r²SCAN+rVV10 predicts that Pca2_1 HfO₂:(La,Ti) with 12.5% La and 6.25% Ti on the cation sublattice and 3.12% charge-compensating V_O on the O sublattice (stress-free, one Hf₂₆La₄Ti₂O₆₂ SQS, monodomain, 1 = long axis, 3 = polarization direction with fluorite as the nonpolar reference) (remark: not checked against measurements; the polar phase is strongly distorted; uncertain, as one strain is very soft) has a d31 of -2.5 pm/V, a d32 of 0.4 pm/V, a d15 of -8.3 pm/V and a d24 of 4.7 pm/V.
r²SCAN+rVV10 predicts that wurtzite ZnO with Be on 25% of the cation sites (stress-free, one quasi-random Zn36Be12O48 cell, single domain) (remark: this method missed its lab check) has a d31 of -4.1 pm/V and a d15 of -8.7 pm/V.